Calculated properties

Compound, Symmetry, Functional, Result
lanthanum indium selenide La5InSe8, I-4, r2SCAN+rVV10 and r2SCAN, electron Frohlich coupling 1.42; electron polaron binding 32 meV; electron polaron mass 0.97 m_e; hole Frohlich coupling 1.35; hole polaron binding 31 meV; hole polaron mass 0.85 m_e
orthorhombic Ru2Si3, -, HSE06 + SOC, undoped conductivity over relaxation time (600 K) 0.00015 ×10¹⁸ per Ω m s; undoped conductivity over relaxation time (900 K) 0.0089 ×10¹⁸ per Ω m s